Simulation summary

Formula; Symmetry; System; Method; Remark; Result; measured
Nb4Ta3Mo2; P-3m1; at the lattice parameters of Nb4W3Mo2; r²SCAN; -; density of states within about 0.2 eV of the Fermi level 0.968 states/eV per atom; -
MgHg3S2SeTe; Cm; -; PBEsol+D3(BJ); doubtful: it relaxed to a cell whose proportions differ from the given one's by over 8%; formation energy -0.46 eV per atom; -
Al4ZrTiO10; Amm2; -; r²SCAN; -; volume 10.6 Å³ per atom; -
Y2CuNi; P4/mmm; -; r²SCAN; -; volume 20.0 Å³ per atom; -
Mg3AsClI2; Pm; -; DFT-LDA; -; formation energy -1.20 eV per atom; -
AgZn2GaO4; I-42m; -; GGA-PBEsol; -; volume 12.5 Å³ per atom; -
Ba2CaSnTe4; P2/m; at the lattice parameters of Sr2CaSnTe4; HISS+SOC; -; theoretical smallest direct gap 2.179 eV; -
Ge3Ga3Sb3SeS2; P31m; -; SevenNet-0+D3(BJ) (machine-learned potential); -; bulk modulus 48 GPa; -
Ru2CuZn; P4mm; -; HSE; -; volume 13.1 Å³ per atom; -
MgHg3S2Te2; Amm2; -; PET-OMAD-S (machine-learned potential); -; volume 29.2 Å³ per atom; -
TaCu5Al4; P4/mmm; -; HSEsol; -; volume 13.2 Å³ per atom; -
monoclinic HfMo2O8; C2/c; -1% (001) biaxial strain; r²SCAN+rVV10; -; volume 12.6 Å³ per atom; -
YZnSn2; P4/nmm; +1% (001) biaxial strain; HSE; -; theoretical band gap 0.00 eV; -
Cs2P2SO5; Imm2; -1% biaxial strain in the (001) plane; r²SCAN; -; "lowest optical phonon at the zone centre (negative if imaginary) -30.83 cm⁻¹; mean electronic relative permittivity 2.334; long-wavelength refractive index (mean over directions) 1.528"; -
TiZrSnSe6; R3; -; r²SCAN+rVV10; -; formation energy -1.04 eV per atom; -
fcc Ir; -; uniaxially strained by +0.8% along [110]; r²SCAN; -; "electron-phonon coupling constant λ 0.432; electrons' mean free path at 300 K 8.438 nm"; unstrained Ir (fcc, Fm-3m): electron–phonon coupling constant 0.35
O; P4_2/mnm; 1.5 GPa; rVV10; doubtful: two programs disagree under rVV10; volume 14.5 Å³ per atom; -
Au2Cu3AgIn2; C222; -; optB88-vdW; doubtful: it includes the strain energy of another functional's geometry; formation energy 0.00 eV per atom; -
BeMg3SeTe3; P3m1; -; GGA-PBEsol; -; volume 28.5 Å³ per atom; -
LaCuNiGe2; I-4m2; -; WC; -; volume 17.3 Å³ per atom; -
CdHgSe2; Cm; -; GAM; -; formation energy -0.30 eV per atom; -
Ag2SiTe3; Cm; -; vdW-DF-cx; -; theoretical band gap 0.00 eV; -
Ba2MgCaSe4; P2/m; -; HISS; -; theoretical band gap 2.96 eV; -
W2TaAl3; Cmmm; -; optB88-vdW; without LO-TO splitting; highest zone-center phonon frequency 331 cm⁻¹; -
V3Rh2Pt; P4/mmm; -; GGA-PBEsol; -; bulk modulus 262 GPa; -
HfPtS4; P-3m1; -; r²SCAN+D3(BJ); without LO-TO splitting; highest zone-center phonon frequency 343 cm⁻¹; -
MgCd4Te2Se3; P1; -; r²SCAN; -; hole mass (harmonic mean over directions) 0.311 m_e; -
Cs2HgPo2; C2/m; uniaxial [001] strain of +1.5%, laterally clamped; GGA-PBEsol; without LO-TO splitting; highest zone-center phonon frequency 171 cm⁻¹; -
Zn2PbO4; Cmmm; on the lattice of Zn2SnO4; PBEsol+D3(BJ); -; theoretical smallest direct gap 0.372 eV; -
GaCl2I; C2/m; 4.5 GPa; PET-OMat-S+D3(BJ) (machine-learned potential); -; volume 26.4 Å³ per atom; -
Nb2S5; C2/c; -; r²SCAN; -; formation energy -0.89 eV per atom; -
CsInTe2; C2; -; PET-OMAD-S (machine-learned potential); -; lowest optical phonon at the zone centre (negative if imaginary) 18.36 cm⁻¹; -